Calculated properties

* Sc₂ZrIn (#123): AM05 E_f -0.27 eV/atom
* Hf₅ScRu₄Ga₂ (#139): r2SCAN+D3(BJ) E_f -0.70 eV/atom
* NbAu (#129): MACE-MPA-0 (machine-learned potential) E_f -0.13 eV/atom
* Mg₆InSn (#187): DFT-HSE06 (remark: doubtful: it includes the strain energy of another functional's geometry) E_f -0.11 eV/atom
* CsNaS₂ (#44): DFT-HSE06 E_f -0.87 eV/atom
* Y3RuAu2 (P4/mmm): DFT-HSE06 E_f -0.78 eV/atom
* TaIrNi (#194): PET-OMat-S (machine-learned potential) E_f -0.47 eV/atom
* CBiO₃ (#166): DFT (LDA) E_f -1.52 eV/atom